At the r2SCAN+U, with Yb²⁺ and U = 5 eV level, La3Yb (Pm-3m) (U: 5, valence: 2) shows a highest filled 4f level in r2SCAN+U of -1.3 eV.

At the r2SCAN+U, with Yb²⁺ and U = 5 eV level, Yb4As2O (I4/mmm) (U: 5, valence: 2) shows a highest filled 4f level in r2SCAN+U of -0.6 eV.

At the r2SCAN+U, with Yb²⁺ and U = 5 eV level, YbCuAs (P63/mmc) (U: 5, valence: 2) shows a highest filled 4f level in r2SCAN+U of -1.4 eV.

According to r2SCAN+U, with Yb²⁺ and U = 5 eV, YbAlF5 (C2/c) (U: 5, valence: 2) has a highest filled 4f level in r2SCAN+U of 5.4 eV.